Computed values

formula & case & method & remark & (0/-2) charge transition level above the a-InGaZn4O7 VBM [eV] \\
\hline
interstitial oxygen near the interface between amorphous HfO2 and the underlying amorphous InGaZn4O7 & 4.3 Å deep in the a-HfO2 layer measured from interface 1, with bonds to 2 Hf and 1 O when charged +2, and to 3 Hf when charged -2 & TASK & one site in one model; not converged with the cell's size; the same calculation in HSE06 missed its lab check & 1.09 \\